the (010) 180° DW in polar Pca21-phase ZrO2 (reversed tetragonal pattern, in-register polar layers, locally Pbca, under +1% biaxial strain across the polar axis) was studied in LDA on r2SCAN+rVV10 geometries (remark: not checked against measurements), where its wall energy equals -11.5 mJ/m².
An O atom (bonded to 3 In and 1 Ga; 3.23 Å from the defect) at an O vacancy holding one H (charge -1; as H on metal; the missing O was bonded to 1 In and 2 Zn; nearest metals Zn at 1.8 Å, In at 1.9 Å, Zn at 1.9 Å, In at 3.1 Å and Ga at 3.5 Å) in a-In–Ga–Zn–O with cation ratio In:Ga:Zn = 3:1:2 was studied in HSE06 on r2SCAN geometries (remark: such values missed their lab check; a learned potential made the glass; it may ionize in a larger cell; metals trap two of the electrons, and in HSE06 such forms are almost never as stable as charge +1), where its quadrupole coupling C_Q of ¹⁷O equals -2.14 MHz.
Within DFT (r2SCAN), sodium and yttrium co-doped ZnO, rocksalt phase, at 4.17% and 4.17% of the cation sites, respectively (unstressed, disorder represented by a single Zn44Na2Y2O48 quasirandom cell) (remark: the same calculation in r2SCAN+rVV10 missed its lab check) is found to have an energy relative to the wurtzite phase of 154.1 meV per formula unit.
Within rev-vdW-DF2, the band of the Si-O stretch of OH bonded to Si (mixed with the motion of the slab's own bonds; bend of OH bonded to Si; the 2nd highest in wavenumber of 3 such; 2 modes per cell) at the reacting site after the step O-H* + HfCl4 → O-HfCl3* + HCl on α-quartz SiO2(10-10), vicinal silanol density 7.6 nm⁻² (1.3 nm² per periodic cell) (remark: the product may have lower forms) is found to have a mean length of the stretching bonds of 1.645 Å.
inward migration of atomic boron at the (100) surface of molybdenum (from the most stable adsorbed state of B to its most stable absorbed state at depth ≤ 2.15 Å, at 1.3 atoms/nm²) was studied in rev-vdW-DF2 (remark: not checked against measurements; the saddle leads to a state with a displaced host atom), where its overall barrier (without zero-point energy) equals 2.13 eV, its zero-point correction to the barrier equals -0.04 eV and its rate prefactor (300 °C) equals 1e+13 s⁻¹.
Within r2SCAN on HSE06 geometries, the Ga-Ta pair (Ga_{Hf}–Ta_{Hf}) in ordered Hf0.5Zr0.5O2 (Pc) (polar orthorhombic phase, Hf and Zr in alternate (001) planes, charge +1, spin 1/2, about C1 symmetry, nucleus: Ta with 7 O at 1.92 to 2.27 Å, part of the defect, 4.22 Å from the atom with the most spin) (remark: transition-metal guests' couplings missed their lab check; a lower, rearranged state exists; the isotropic part lacks core polarization; in a test radical the isotropic part was over 25% off the all-electron value) is found to have an axial ¹⁸¹Ta hyperfine coupling b (A∥ = a + 2b) of 0.47 MHz.
Within DFT (LDA), zinc blende ZnO with Se on 4.17% of the anion sites (Zn48O46Se2 periodic cell, no epitaxial constraint, relaxed lattice) (remark: the same calculation in HSE06 missed its lab check) is found to have a computed band gap (counting any defect levels) of 0.59 eV.
Within rev-vdW-DF2 on r2SCAN+rVV10 geometries, one N atom on free-standing graphene with a divacancy whose 4 rim atoms each carry one H (remark: barely checked against measurements; a lower state that displaces an atom of the sheet isn't counted) is found to have a binding energy (at its deepest site, against the free atom, positive if bound) of 1.91 eV, an energy relative to ½ N2 (at its deepest site) of 3.21 eV and an energy relative to an adatom on the pristine sheet (at its deepest site) of -1.13 eV.
Within DFT (r2SCAN), an In atom (bonded to 6 O; 2.69 Å from the defect) at interstitial H (charge +1; as a hydroxyl; nearest metals Zn at 2.5 Å, In at 2.7 Å, In at 2.8 Å, In at 2.8 Å and In at 3.4 Å) in amorphous In-Ga-Zn oxide (In:Ga:Zn = 10:1:1) (remark: not checked against measurements; a learned potential made the glass; without the cell's charged background, about 0.2 eV higher per unit of positive charge; with the core hole its sign may differ) is found to have an initial-state In 1s binding-energy shift (relative to its element's mean in the defect-free film) of -0.10 eV and an initial-state In 1s binding-energy shift (relative to the same atom without the defect) of 0.15 eV.
Within DFT-PBEsol, the band of the rock of CH2 bonded to C and Ru (mixed with the twist of CH2 bonded to C and Ru; the 2nd highest in wavenumber of 3 such; one mode per cell) at the reacting site after the step Ru(dmbd)(CO)3 → Ru(dmbd)(CO)2* + CO (dmbd = 2,3-dimethylbutadiene) on hydroxylated α-Al2O3(0001), with 15.3 bridging OH per nm² (1.4 nm² cell) (remark: such values missed their lab check in r2SCAN+rVV10; the product may have lower forms) is found to have a harmonic wavenumber of 791 cm-1.
a single Rh adatom at an Al-substituted A-type step of Rh(111), with every second edge atom replaced by Al was studied in RPBE (remark: the same calculation in r2SCAN+rVV10 missed its lab check on barriers; relaxed in another spin state, of nearly the same energy; the added element's arrangement is assumed), where its hopping barrier on the upper terrace equals 0.148 eV, its barrier for descending the step by a hop, from its upper edge equals 0.691 eV, its Ehrlich-Schwoebel barrier by a hop (descent saddle less terrace saddle) equals 0.200 eV and its Ehrlich-Schwoebel barrier by exchange (descent saddle less terrace saddle) equals -0.146 eV.
Within harmonic transition-state theory on optB88-vdW//rev-vdW-DF2, HCOOH(ad) → COOH(ad) + H(ad) on Cp/Ru(10-15) (Cp precoverage 1.8 × 10¹⁴ cm⁻²) (slab cell with a surface area of 1.69 nm²) (remark: the same calculation in rev-vdW-DF2 missed its lab check on clean surfaces' barriers; any barrier to entering the layer is left out; no saddle, as the path falls straight to the products) is found to have a log10 of the reaction probability per collision from the gas (300 °C, if the layer doesn't block it) of 0.0.
Within r2SCAN+rVV10, a free-standing ZrO2 slab (parent phase: monoclinic P21/c, orientation: (-111), cation layers: 6) (bare film, 1 Zr replaced by Ge per 44 Å², dopants in the first cation layer) (remark: not checked against measurements) is found to have a mean change on doping in the bond vectors of cation layer 1 (counted from the face near the dopants) of 0.54 Å, a mean change on doping in the bond vectors of cation layer 2 (counted from the face near the dopants) of 0.20 Å, a mean change on doping in the bond vectors of cation layer 3 (counted from the face near the dopants) of 0.08 Å, a mean change on doping in the bond vectors of cation layer 4 (counted from the face near the dopants) of 0.03 Å, a mean change on doping in the bond vectors of cation layer 5 (counted from the face near the dopants) of 0.01 Å and a mean change on doping in the bond vectors of cation layer 6 (counted from the face near the dopants) of 0.01 Å.
Within DFT (r2SCAN), β-Ga2O3 (C2/m) with Re on 8.33% of the Ga sites (3.2×10²¹ cm⁻³) (periodic array of neutral dopants, site beside 6 O, at the undoped r2SCAN lattice, no spin-orbit coupling) (remark: not checked against measurements; dopant states pin the Fermi level, so the carrier count is an estimate) is found to have a magnetic moment per dopant of 2.13 μB, a magnetic moment on Re of 1.74 μB and a magnetic moment on Re's neighbors of 0.15 μB.
Within HSE06 on r2SCAN geometries, an O atom (bonded to 2 Ga and 2 Zn; 3.09 Å from the defect) at interstitial H (charge -1; as H on metal; nearest metals Zn at 1.7 Å, Zn at 1.7 Å, Ga at 2.6 Å, Ga at 3.0 Å and Zn at 3.6 Å) in a-In–Ga–Zn–O with cation ratio In:Ga:Zn = 1:3:2 (remark: such values missed their lab check; a learned potential made the glass; usually not the lowest form at this charge; the sign means little, as η is near 1) is found to have a quadrupole coupling C_Q of ¹⁷O of -3.35 MHz.
An H atom (neighbours In at 1.84 Å (which has 4 O), In at 1.91 Å (5 O); nearest O at 2.52 and 2.77 Å) at an O vacancy with one H 2.4 Å away (charge 0; as H on metal; the missing O was bonded to 2 In, 1 Ga and 1 Zn; the metals nearest to the vacant site are In at 2.0 Å, In at 2.0 Å, In at 2.6 Å, In at 3.3 Å and Ga at 3.5 Å) in a-In–Ga–Zn–O with cation ratio In:Ga:Zn = 5:1:3 was studied in HSE06 on r2SCAN geometries (remark: a learned potential made the glass; the structure isn't a minimum in HSE06; it may ionize in a larger cell; this form is never the stable one in HSE06), where its net s spin on the atom (in its PAW sphere) equals 0.006 electrons.
Within transition-state theory on r2SCAN+rVV10, the reaction AsHC(CH3)3* → AsH* + H* + CH2C(CH3)2(g) (β-hydride elimination; the group's β H atom goes to a surface P atom that is bonded to its site) at two bonded surface atoms (In-AsHC(CH3)3 and P-H) on InP (110) surface, otherwise clean (in-plane supercell area 1.47 nm²) (remark: not checked against measurements; a lower path may exist) is found to have a log10 of the rate constant of crossing the barrier in s⁻¹ (400 °C) of -4.2, a log10 of the rate constant of crossing the barrier in s⁻¹ (550 °C) of -0.7 and a log10 of the rate constant of crossing the barrier in s⁻¹ (700 °C) of 1.7.
Si substituting for S in free-standing monolayer 1T-PtS2 was studied in r2SCAN+rVV10 + spin-orbit coupling (remark: the same atoms are lower as another defect; such values missed their lab check), where its transition level above valence band (+1/0) equals -0.14 eV, its transition level below conduction band (+1/0) equals 2.15 eV, its transition level relative to the vacuum level (+1/0) equals -6.74 eV, its transition level above valence band (0/-1) equals 1.60 eV, its transition level below conduction band (0/-1) equals 0.41 eV and its transition level relative to the vacuum level (0/-1) equals -5.00 eV.
Within DFT (LDA), zinc blende Zn0.67Mg0.33O with Zr on 4.17% of the cation sites and compensating vacancies on 4.17% of the cation sites (stress-free, one quasi-random Zn28Mg16Zr2O48 cell) (remark: not checked against measurements) is found to have an energy relative to the wurtzite phase of 32.5 meV per formula unit.
The etch step *AlF + *N + HF(g) + H2O(g) → *AlF-F + *N-H + H2O(g), where F is shared with Al (HF splitting its H-F bond over AlF and N, with H2O as the proton's relay) on AlN(10-10) with each surface Al terminated by one F and each surface N by one H (A_cell = 0.93 nm²) was studied in RPBE//r2SCAN+rVV10 (remark: not checked against measurements), where its activation barrier (from the adsorbed state) equals 2.99 eV, its transition-state energy (relative to the separated reactants) equals 2.47 eV and its reverse barrier (from the adsorbed products) equals 0.44 eV.
An O atom (bonded to 2 In and 1 Ga at 1.86 to 2.11 Å) in a-In–Ga–Zn–O with cation ratio In:Ga:Zn = 2:3:1 (melt-quench model no. 6, without defects) was studied in DFT (r2SCAN) (remark: such values missed their lab check; a learned potential made the glass), where its quadrupole coupling C_Q of ¹⁷O equals 4.66 MHz and its field-gradient asymmetry η equals 0.50.
Within DFT (r2SCAN), an O atom (bonded to 2 In and 1 Ga; 3.39 Å from the defect) at interstitial H (charge -1; as a hydroxyl; nearest metals In at 2.6 Å, In at 2.6 Å, Zn at 2.8 Å, In at 2.9 Å and Zn at 3.1 Å) in a-In–Ga–Zn–O with cation ratio In:Ga:Zn = 2:1:2 (remark: not checked against measurements; a learned potential made the glass; it may ionize in a larger cell; metals trap two of the electrons, and in HSE06 such forms are almost never as stable as charge +1; without the cell's charged background, about 0.2 eV higher per unit of positive charge; with the core hole its sign may differ) is found to have an initial-state O 1s binding-energy shift (relative to its element's mean in the defect-free film) of -0.46 eV and an initial-state O 1s binding-energy shift (relative to the same atom without the defect) of -0.30 eV.
Within DFT-PBEsol, Co at the Ir(111)/α-Al2O3(0001) coincidence interface with Al-terminated α-Al2O3 (1 solute per 0.77 nm², 3:1 surface unit cell match, twist angle 30°, Al2O3 strain -1.1% and -1.1%) (remark: not checked against measurements; an idealized interface, with no sites tried inside the Al2O3; the cell's two interfaces act on each other across the thin layer) is found to have a segregation energy from a substitutional site in bulk Ir (negative if bound) (most stable site) of -0.28 eV.
ruthenium monosilicide (RuSi) (Pm-3m) (pure shear stress on the (110) plane in the [001] direction) was studied in DFT (r2SCAN) (remark: past the first instability in r2SCAN), where its strain energy (at 14% shear strain) equals 68.0 meV/atom, its strain energy (at 17.5% shear strain) equals 105.3 meV/atom, its strain energy (at 21% shear strain) equals 146.9 meV/atom, its strain energy (at 24.5% shear strain) equals 190.3 meV/atom, its strain energy (at 28% shear strain) equals 234.3 meV/atom and its strain energy (at 31.5% shear strain) equals 277.8 meV/atom.
the gas-phase ligand exchange TaH3I2 + AlH3 → TaH4I + AlH2I was studied in r2SCAN-D4//ωB97X-D3(BJ) (remark: not checked against measurements), where its reaction enthalpy at 298 K equals 42.9 kJ/mol.
Within hybrid DFT (HSE06), an O atom (bonded to 3 Hf at 1.97 to 2.27 Å; 3.6 Å into the amorphous HfO2 from the SiO2/HfO2 interface nearest the channel's lower face) in a stack of Si0.5Ge0.5(001) channel strained to Si with HfO2/SiO2 as gate dielectric (remark: one small model of the interface; the alloy is an ordered stand-in) is found to have an intrinsic-atomic-orbital (IAO) charge of O (ground state) of -0.74 e.
Within DFT (r2SCAN), TiAl (P4/mmm) (L10 structure, in tension along [101], other stresses relaxed) (remark: run without spin, though a magnetic state lies lower at the highest stress) is found to have a lowest phonon frequency (over a small supercell's wavevectors without the translations, negative if imaginary, at 12.5% tensile strain) of 1.72 THz.
Within DFT (r2SCAN), an O atom (bonded to 3 In and 1 Ga; 2.51 Å from the defect) at interstitial H (charge -1; as a hydroxyl; nearest metals In at 2.4 Å, In at 2.5 Å, In at 2.5 Å, In at 2.6 Å and Ga at 3.0 Å) in amorphous In-Ga oxide (In:Ga = 2:1) (remark: not checked against measurements; a learned potential made the glass; metals trap two of the electrons, and in HSE06 such forms are almost never as stable as charge +1; includes a lasting rearrangement of the glass; without the cell's charged background, about 0.2 eV higher per unit of positive charge; with the core hole its sign may differ) is found to have an initial-state O 1s binding-energy shift (relative to its element's mean in the defect-free film) of -0.43 eV and an initial-state O 1s binding-energy shift (relative to the same atom without the defect) of -0.04 eV.
The Si-vacancy pair (Si_{In}–V_{O}) in bixbyite indium(III) oxide (Ia-3) (charge +3, C1 symmetry, local vibrational mode: the 4th highest of 4, mainly a stretch of O-Si) was studied in DFT (r2SCAN) (remark: its lab check passed, but had no case like this), where its harmonic wavenumber equals 738 cm-1, its harmonic wavenumber (³⁰Si in place of ²⁸Si at the defect's Si) equals 731 cm-1 and its harmonic wavenumber (¹⁸O in place of ¹⁶O at an O 1.69 Å from the defect's Si) equals 718 cm-1.
Vacancy-mediated vanadium diffusion in platinum dialuminide (PtAl2) (Fm-3m) (Al-site substitutional–vacancy pair, vacancy also on the Al site) was studied in RPBE on r2SCAN geometries (remark: the same calculation in r2SCAN missed its lab check), where its activation energy of diffusion at a fixed vacancy concentration equals 0.93 eV.
Within one-shot HSE06 on r2SCAN+rVV10 orbitals and geometries, a free-standing (210) film of 8 cation layers cut from antipolar orthorhombic (Pbca) HfO2 (indexed on a 10.0 × 5.2 × 5.0 Å cell, with 6 H2O taken up on each face per 73 Å² cell) (remark: not checked against measurements; sensitive to the arrangement of H; the k-mesh can miss a band edge) is found to have an electron affinity (from the bulk band edge, mean of both faces) of 0.96 eV.
Within HSE06 on r2SCAN+rVV10 geometries, tetragonal P42/nmc HfO2 with Al substituting 12.5% of the cation sites and charge-compensating vacancies on 3.12% of the O sites (-2% biaxial strain relative to the polar phase's (001) plane, lowest-energy orientation for this phase, one Hf28Al4O62 SQS cell) (remark: the same calculation in r2SCAN+rVV10 missed its lab check; a more distorted form of the stress-free polar phase is lower; the tetragonal cell is distorted, and is tetragonal only on average) is found to have an energy relative to the polar Pca21 film of -72.4 meV per formula unit.